DFT results

| compound | functional | remark | reaction energy (each species adsorbed separately) [eV] |
|---|---|---|---|
| splitting of RuO(OH)* into co-products RuO* and OH* on the (10-11) face of ruthenium | rev-vdW-DF2 | this method puts whole depositions too far uphill | 0.13 |
| reaction MoHCp(CO)3* + H* → MoCp(CO)3* + H2* on Mo(110) | RPBE//rev-vdW-DF2 | this method puts whole depositions too far uphill | -0.18 |